crystal & space group & system & functional & remark & result \\
\hline
BaCo2Si & P63/mmc, hexagonal & -3.6% biaxial strain parallel to (0001) & GGA-PBEsol & - & density of states within about 0.2 eV of the Fermi level 1.140 states/eV per atom; spin polarisation near the Fermi level -50.32 %; largest spin moment on one atom 0.440 μB; magnetocrystalline anisotropy per volume (positive for an easy axis) -0.186 MJ/m³; orbital moment of the most magnetic element 0.018 μB; energy relative to the unstrained cell 39.23 meV/atom \\
Co7Nb2 & C2/m, monoclinic & -0.8% biaxial strain parallel to (100) & r²SCAN & - & density of states within about 0.2 eV of the Fermi level 1.178 states/eV per atom; spin polarisation near the Fermi level -49.23 %; largest spin moment on one atom 1.531 μB \\
Ge4Lu3Sc & Cm, monoclinic & -2% biaxial strain parallel to (010) & GGA-PBEsol & doubtful: the average over energy may be far from the value at the Fermi level itself, and can even change the other way & density of states within about 0.2 eV of the Fermi level 0.463 states/eV per atom \\
Ga3Y2 & Cmcm, orthorhombic & - & AM05 & - & density of states within about 0.2 eV of the Fermi level 0.614 states/eV per atom \\